Computed values

We ran DFT (r2SCAN) on tetragonal BiZnO₂I (I4mm, tetragonal) and found that its mean atomic volume is 19.9 Å³/atom.
We ran DFT (r2SCAN) on monoclinic VTiHf₂N₂ (Pm, monoclinic) and found that its λep is 0.345 and its electronic mean free path at T = 300 K is 4.506 nm.
We ran PET-OMat-S (machine-learned potential) on Na2LaScSeS3 (Pm) (+2% biaxial strain in the (010) plane) and found that its mean atomic volume is 24.7 Å³/atom.
We ran hybrid DFT (HSE06) on tetragonal Ag₄S₃ (I4₁/amd, tetragonal) (remark: without LO-TO splitting) and found that its highest optical phonon frequency at Γ is 347 1/cm.
When HfZn (P4/nmm) is calculated with DFT (r2SCAN), the mean atomic volume is 18.0 Å³/atom.
We ran PET-OMat-S+D3(BJ) (machine-learned potential) on triclinic Si₃GeTe₄I₄ (P1, triclinic) and found that its mean atomic volume is 34.8 Å³/atom.
We ran DFT (PBEsol) on Al4SiC4 (P63mc) (-0.75% biaxial strain in the (0001) plane) (remark: without LO-TO splitting) and found that its highest optical phonon frequency at Γ is 886 1/cm.
We ran DFT (PBEsol) on monoclinic CrSc₂N₃ (C2/m, monoclinic) and found that its bulk elastic modulus is 220 GPa.
We ran HSE12s on rhombohedral ZnCd₄SeTe₄ (R3m, rhombohedral) and found that its computed bandgap is 1.33 eV.
We ran DFT (PBEsol) on tetragonal AuZnSr₂Ba₂ (P4̄m2, tetragonal) and found that its formation energy from the elements is -0.21 eV per atom.
We ran DFT (PBEsol) on CoTe5 (P2/m) (at 2 GPa) and found that its mean atomic volume is 26.3 Å³/atom.
We ran MACE-MPA-0 (machine-learned potential) on CuIn2AsSe2 (I-4m2) (+3% biaxial strain in the (001) plane, other dimensions held) and found that its lowest ω_opt(Γ) (< 0 if imaginary) is 50.68 1/cm.
We ran AM05 on tetragonal aluminum niobate (I4₁md, tetragonal) ([001]–[100] shear strain: +0.75%) and found that its ΔE vs. the undeformed cell is 0.188 meV per atom and its shear stress component is 0.812 GPa.
We ran hybrid DFT (HSE06) on orthorhombic Al₃Ga₃P₄Sb₂ (Pmm2, orthorhombic) and found that its computed smallest direct gap is 1.410 eV.
When trigonal Mg₃Pb₃Se₅Te (P3m1, trigonal) is calculated with DFT (r2SCAN), the formation energy from the elements is -0.88 eV per atom.
We ran hybrid DFT (HSE06) on Cd3Zn2Se3STe (Cm) (+1% uniaxial strain along [010]) and found that its computed bandgap is 1.36 eV.